Calculations on GeSiO₄ in Fdd2 (-1.5% axial strain in the [001] direction) with DFT (r2SCAN) yield a mean electron effective mass of 0.50 m_e.
Calculations on mercuric oxide in P3₂21 (-1% axial strain in the [11-20] direction) with DFT-LDA yield a mean electron effective mass of 2.03 m_e.
With rVV10, we obtain for C₄H₇N₃Te₂ in P2₁/c (remark: doubtful: the gap is so narrow that the bands may be inverted) a mean electron effective mass of 0.21 m_e.
Calculations on C6H12N3OP in R3m with MS1 yield a mean electron effective mass of 1.09 m_e.
With LAK, we obtain for Y₂MgO₄ in Cmce a mean electron effective mass of 1.10 m_e.
Calculations on Y₄CaSrO₈ in F-43m with DFT-LDA yield a mean electron effective mass of 0.58 m_e.
Calculations on Sc₂AgCuS₃Te in Cm with vdW-DF yield a mean electron effective mass of 1.06 m_e.
Calculations on phosphorus trifluoride in Ama2 with r2SCAN+D3(BJ) yield a mean electron effective mass of 2.02 m_e.
With hybrid DFT (HSE06), we obtain for zinc-blende BeSe in F-43m (-3% biaxial strain in the (111) plane, other dimensions held) a mean electron effective mass of 0.32 m_e.
Calculations on PtHfS₃Te in P3m1 with BEEF-vdW yield a mean electron effective mass of 0.72 m_e.
Calculations on AlGaCu₂O₄ in P-3m1 ((0001)-plane biaxial strain: +1.6%, cell clamped out of plane) with DFT-LDA yield a mean electron effective mass of 0.54 m_e.
With hybrid DFT (HSE06), we obtain for GaBN2 in P-4m2 (-1% uniaxial strain along [110]) (remark: doubtful: the result may have an error that comes from the set-up or the analysis) a mean electron effective mass of 0.44 m_e.
Calculations on Na2TlInCl4 in Imma with hybrid DFT (HSE06) yield a mean electron effective mass of 0.55 m_e.
Calculations on Cs3RhClF5 in Cm (on the lattice of Rb3RhClF5) with r2SCAN+SOC (remark: doubtful) yield a mean electron effective mass of 3.47 m_e.
With DFT-LDA, we obtain for GeTeF6 in R-3 (at 15 GPa) a mean electron effective mass of 0.88 m_e.
Calculations on Ca₂CdSbBi in Cmc2₁ with DFT (r2SCAN) yield a mean electron effective mass of 0.30 m_e.